When Zr in an interstitial position in diamond cubic Si (space group Fd-3m) (charge +2, spin 1, about C3v symmetry, nucleus: Si with 4 Si at 2.35 to 2.36 Å, 5.97 Å from the atom with the most spin, mean of 3 alike) is calculated with r²SCAN on HSE06 geometries, the net spin on the atom (in its Voronoi cell) is 0.006 electrons.